Computed values

Crystal & Theory & Remark & E$_{b}$ at the lowest-energy site, relative to the free atom (positive = bound) [eV] & Lowest-energy-site energy with respect to an adatom on the pristine monolayer [eV] \\
\hline
Cu/1H-WS$_{2}$ free-standing monolayer with a four-S vacancy cluster made of two adjacent empty columns (one Cu atom) & HSE06+rVV10 on r2SCAN+rVV10 geometries & the same calculation in r2SCAN+rVV10 missed its lab check; a lower state that displaces an atom of the sheet isn't counted & 3.17 & -2.21 \\